compound, functional, shortest distance across the interface [Å], interface dipole potential [eV]
SrCN2(01-12) covered by δ-NbN(100), r2SCAN+rVV10, 2.29, 1.22